First-principles data

- CsSe2V (space group C2/c), (001) surface plane, slab thickness = 10.6 Å: r2SCAN+D3(BJ)-ATM maximum site-projected spin moment 1.943 Bohr magnetons
- Mg3Pr (space group Fm-3m): mBEEF maximum site-projected spin moment 2.297 Bohr magnetons
- BaCuCoF6 (space group C2), (100) surface, 11.2 Å film: HISS maximum site-projected spin moment 2.692 Bohr magnetons
- Ba2LaO6Ru (space group P-1), lutetium on the barium site, with 12.5% lutetium: PBEsol (remark: not the ground state; doubtful: differences from other cells or methods may come from unequal k-meshes, smearings or other settings) maximum site-projected spin moment 1.594 Bohr magnetons
- Cl6MnNi (space group P-31m): r2SCAN maximum site-projected spin moment 2.945 Bohr magnetons
- FeLiO6Pb2, film, in (010) orientation,, approximately 8 Å thick, indexed in the ordered unit cell, with Hf on the outermost Pb sites: LDA maximum site-projected spin moment 2.817 Bohr magnetons
- Br6Li2Ru (space group R-3): HSE06 maximum site-projected spin moment 1.449 Bohr magnetons
- As2Mn2O7 (space group C2/m): HSE06 (remark: not the ground state; doubtful: the result may have an error that comes from the set-up or the analysis) maximum site-projected spin moment 4.444 Bohr magnetons